DFT results

Q: What does DFT-r2SCAN give for Mg2NiSn2 (I41/amd, no. 141)?
A: The computed band gap with SOC is 0.00 eV.

Task: estimate the DFT-r2SCAN result for Ba3CaPt (Pm-3m).
Answer: computed band gap with SOC 0.00 eV

Q: What does DFT-HSE06 give for Sc8CTe4Se3 (R-3m)?
A: The computed band gap with SOC is 0.00 eV.

Q: What does DFT-r2SCAN give for La2CoGa4Sn2 (I4/mmm)?
A: The computed band gap with SOC is 0.00 eV.

Q: What does r2SCAN+rVV10 give for Rb2Sb4Zn5 (Cmcm, no. 63)?
A: The computed band gap with SOC is 0.00 eV.

Task: estimate the DFT-r2SCAN result for Ge2NbSb2V (P4mm, no. 99).
Answer: computed band gap with SOC 0.00 eV

Task: estimate the DFT-r2SCAN result for Nb6PtV (Pm-3, no. 200).
Answer: computed band gap with SOC 0.00 eV

Q: What does DFT-HSE06 give for AuBaSnTe3 (P21/m, no. 11)?
A: The computed band gap with SOC is 0.00 eV.

Task: estimate the DFT-r2SCAN result for Au14PtSn (Amm2, no. 38).
Answer: computed band gap with SOC 0.00 eV

Task: estimate the DFT-r2SCAN result for In2IrRh (Pmmm, no. 47).
Answer: computed band gap with SOC 0.00 eV

Task: estimate the DFT-r2SCAN result for Sn3SrTi (P63/mmc, no. 194).
Answer: computed band gap with SOC 0.00 eV

Task: estimate the DFT-r2SCAN result for Au2CaSrZn2 (P-3m1, no. 164).
Answer: computed band gap with SOC 0.00 eV

Q: What does r2SCAN+U give for CrO12Re2Sr4 (R-3m, no. 166)?
A: The computed band gap with SOC is 0.00 eV.

Task: estimate the DFT-r2SCAN result for Au5SrY4 (P4/mmm, no. 123).
Answer: computed band gap with SOC 0.00 eV

Q: What does r2SCAN+rVV10 give for AuBr6Cs2Cu2 (C2/m, no. 12)?
A: The computed band gap with SOC is 0.00 eV.

Task: estimate the DFT-HSE06 result for Bi4PdPt3Sr2 (P-4m2, no. 115).
Answer: computed band gap with SOC 0.00 eV